orthorhombic WRh2Zn2 [Cmmm] by r²SCAN => quadrupole coupling size (Zn) 4.85 MHz, highest NQR line (Zn) 1.46 MHz